We ran HISS on a (001)-cut slab of MgAs2 (~8 Å thick, outermost As replaced by Sb) and found that its conduction band minimum below the vacuum level is 3.20 eV.
When the (11-20) face of ordered Sn0.5Ge0.5Se0.5Te0.5 (R3m) (8.4 Å thick film) is calculated with HSE06@PBE, the conduction band minimum below the vacuum level is 3.86 eV.
We ran sX-LDA on the (11-20) face of Rb2KRhCl6 (P-3m1) (10.5 Å thick film) and found that its conduction band minimum below the vacuum level is 3.84 eV.
We ran HSE on the (110) face of ordered In0.5Al0.5As0.5Sb0.5 (Pmn2_1) (7.5 Å thick film) and found that its conduction band minimum below the vacuum level is 3.60 eV.
When a (100)-cut slab of ordered Mg0.25Zn0.75O (~11 Å thick, outermost Zn replaced by Cd) is calculated with r²SCAN, the conduction band minimum below the vacuum level is 2.73 eV.
When V_In⁰ in a sheet of InNbO3 (supercell size: 30 atoms) is calculated with MS0, the conduction band minimum below the vacuum level is 4.68 eV.
When the (100) surface of CaBiS2Cl (C2/m) (13.2 Å film) is calculated with GGA-PBEsol, the conduction band minimum below the vacuum level is 4.18 eV.
When a nanosheet of GaCl3 is calculated with BLYP+D3, the conduction band minimum below the vacuum level is 4.38 eV.
We ran r²SCAN on a nanosheet of PtSe2 (R-3m) (2-layer stack) and found that its conduction band minimum below the vacuum level is 4.52 eV.
We ran SCAN on the (10-10) face of hexagonal LiIO3 (14.0 Å thick film) and found that its conduction band minimum below the vacuum level is 2.83 eV.
When a sheet of Cu2HfSe3 (P21/m) (2 layers) is calculated with HLE17, the conduction band minimum below the vacuum level is 5.64 eV.
When the (010) face of CsOsNO3 (Pnma) (7.3 Å thick film) is calculated with GGA-PBEsol, the conduction band minimum below the vacuum level is 3.95 eV.
When the (110) surface of Ba2MgBi2 (Cmc21) (19.2 Å film) is calculated with r²SCAN, the conduction band minimum below the vacuum level is 2.01 eV.
We ran HSEsol on the (010) face of Cd3O2S (Cc) (17.0 Å thick film) and found that its conduction band minimum below the vacuum level is 5.16 eV.
When the (100) surface of MgCd4S5 (I-4m2) (8.2 Å film) is calculated with GGA-PBEsol, the conduction band minimum below the vacuum level is 4.20 eV.
We ran GGA-PBEsol on the (11-20) face of Na4AgCl5 (R-3m) (5.9 Å thick film) and found that its conduction band minimum below the vacuum level is 2.42 eV.